Formula  Case  Theory  Remark  Result
amorphous In-Ga oxide (In:Ga = 1:5)  O atom (bonded to 3 Ga; 3.28 Å from the defect) at interstitial H (charge +1; as a hydroxyl; nearest metals Ga at 2.3 Å, Ga at 2.6 Å, Ga at 2.8 Å, Ga at 2.8 Å and Ga at 2.8 Å)  r2SCAN  such values missed their lab check; a learned potential made the glass  C_Q(¹⁷O) 3.77 MHz; EFG asymmetry parameter η 0.84
a-InGaO (In:Ga = 1:2)  O atom (bonded to 3 Ga; to 1 In and 2 Ga without the defect; 3.17 Å from the defect) at an O vacancy (charge 0; the missing O was bonded to 3 Ga; nearest metals Ga at 1.4 Å, Ga at 1.6 Å, Ga at 2.3 Å, In at 3.2 Å and In at 3.7 Å)  r2SCAN  such values missed their lab check; a learned potential made the glass; includes a lasting rearrangement of the glass  C_Q(¹⁷O) 4.57 MHz; EFG asymmetry parameter η 0.22
amorphous Ga-Zn oxide (Ga:Zn = 2:1)  O atom (bonded to 3 Ga; 3.56 Å from the defect) at an O vacancy (charge 0; the missing O was bonded to 3 Ga; nearest metals Ga at 1.4 Å, Ga at 1.6 Å, Ga at 2.0 Å, Zn at 3.4 Å and Ga at 3.5 Å)  LAK on r2SCAN geometries  such values missed their lab check; a learned potential made the glass  C_Q(¹⁷O) 3.39 MHz
a-InZnO (In:Zn = 2:1)  O atom (bonded to 3 In at 2.02 to 2.13 Å), sample 7, generated by quenching, no defect introduced  r2SCAN with semicore states  such values missed their lab check; a learned potential made the glass  C_Q(¹⁷O) 4.16 MHz
a-In–Ga–Zn–O with cation ratio In:Ga:Zn = 1:4:1  O atom (bonded to 2 In and 1 Ga; 3.24 Å from the defect) at interstitial H (charge -1; as H on metal; nearest metals Ga at 1.7 Å, Ga at 1.8 Å, Ga at 2.6 Å, Zn at 2.7 Å and In at 3.1 Å)  HSE06 on r2SCAN geometries  such values missed their lab check; a learned potential made the glass; usually not the lowest form at this charge; the sign means little, as η is near 1  C_Q(¹⁷O) 5.79 MHz
a-In–Ga–Zn–O with cation ratio In:Ga:Zn = 2:3:1  O atom (bonded to 3 Ga and 1 Zn; 3.61 Å from the defect) at an O vacancy with one H 2.9 Å away (charge -1; as H on metal; the missing O was bonded to 1 In and 2 Ga; the metals nearest to the vacant site are Ga at 1.4 Å, Ga at 1.6 Å, In at 2.2 Å, Ga at 2.8 Å and Ga at 3.5 Å)  HSE06 on r2SCAN geometries  such values missed their lab check; a learned potential made the glass; metals trap two of the electrons, and in HSE06 such forms are almost never as stable as charge +1  C_Q(¹⁷O) 2.06 MHz
a-InGaO (In:Ga = 2:1)  O atom (bonded to 3 In and 1 Ga; 2.51 Å from the defect) at an O vacancy holding one H (charge +1; as H on metal; the missing O was bonded to 3 In and 1 Ga; nearest metals In at 2.2 Å, In at 2.2 Å, In at 2.2 Å, Ga at 2.3 Å and Ga at 4.0 Å)  LAK on r2SCAN geometries  such values missed their lab check; a learned potential made the glass  C_Q(¹⁷O) 2.92 MHz
a-GaZnO (Ga:Zn = 1:5)  O atom (bonded to 1 Ga and 2 Zn; 3.13 Å from the defect) at interstitial H (charge -1; as H on metal; nearest metals Zn at 1.6 Å, Zn at 1.7 Å, Zn at 2.8 Å, Zn at 3.1 Å and Zn at 3.2 Å)  HSE06 on r2SCAN geometries  such values missed their lab check; a learned potential made the glass; usually not the lowest form at this charge; includes a lasting rearrangement of the glass; the sign means little, as η is near 1  C_Q(¹⁷O) 4.79 MHz
amorphous In-Ga-Zn oxide (In:Ga:Zn = 1:2:1)  O atom (bonded to 1 In, 1 Ga and 1 Zn; 2.90 Å from the defect) at an O vacancy holding one H (charge -1; as H on metal; the missing O was bonded to 1 In and 2 Ga; nearest metals Ga at 1.9 Å, In at 2.0 Å, Ga at 2.5 Å, Zn at 2.7 Å and In at 3.1 Å)  r2SCAN  such values missed their lab check; a learned potential made the glass; metals trap two of the electrons, and in HSE06 such forms are almost never as stable as charge +1; includes a lasting rearrangement of the glass  C_Q(¹⁷O) 4.83 MHz; EFG asymmetry parameter η 0.87
amorphous Ga-Zn oxide (Ga:Zn = 5:1)  O atom (bonded to 2 Ga and 2 Zn at 1.96 to 2.07 Å), defect-free, quenched sample 4  r2SCAN with semicore states  such values missed their lab check; a learned potential made the glass; the sign means little, as η is near 1  C_Q(¹⁷O) -1.92 MHz
a-GaZnO (Ga:Zn = 1:2)  O atom (bonded to 4 Zn; 3.09 Å from the defect) at an O vacancy holding one H (charge -1; as H on metal; the missing O was bonded to 1 Ga and 2 Zn; nearest metals Zn at 1.4 Å, Ga at 1.6 Å, Zn at 2.3 Å, Zn at 3.2 Å and Zn at 3.3 Å)  r2SCAN  such values missed their lab check; a learned potential made the glass; metals trap two of the electrons, and in HSE06 such forms are almost never as stable as charge +1  C_Q(¹⁷O) 2.91 MHz; EFG asymmetry parameter η 0.81
a-GaZnO (Ga:Zn = 1:1)  O atom (bonded to 3 Ga; 2.67 Å from the defect) at an O vacancy holding two H (charge 0; as two H on metals; the missing O was bonded to 2 Ga and 1 Zn; nearest metals Ga at 1.8 Å, Ga at 2.1 Å, Zn at 2.1 Å, Ga at 3.5 Å and Zn at 3.7 Å)  r2SCAN  such values missed their lab check; a learned potential made the glass  C_Q(¹⁷O) 4.64 MHz; EFG asymmetry parameter η 0.42